[strained cells' stresses (r²SCAN+rVV10)] antiperovskite Sr₃SbN: longitudinal modulus used as AMSET input = 109 GPa
[strained cells' stresses (r²SCAN)] tetragonal Ag₂GaBSe₄ in No. 82, temperature: 600, bands: hse06, carriers: holes, doping: 19: longitudinal modulus used as AMSET input = 86 GPa
[strained cells' stresses (r²SCAN+rVV10)] Ca3Ga2P4 in C2/c: longitudinal modulus used as AMSET input = 113 GPa
[strained cells' stresses (r²SCAN+rVV10)] monoclinic HgZn₂Te₃ in No. 9: longitudinal modulus used as AMSET input = 77 GPa
[strained cells' stresses (r²SCAN)] Cu2GaAlSe4 in I-4: longitudinal modulus used as AMSET input = 113 GPa
[strained cells' stresses (r²SCAN+rVV10)] rhombohedral Cd₂SeS in No. 160: longitudinal modulus used as AMSET input = 78 GPa
[strained cells' stresses (r²SCAN+rVV10)] CdSiP2 in I-42d: longitudinal modulus used as AMSET input = 142 GPa
[strained cells' stresses (r²SCAN)] ZrSnO4 in P2/c, temperature: 900, bands: hse06, carriers: holes, doping: 19: longitudinal modulus used as AMSET input = 289 GPa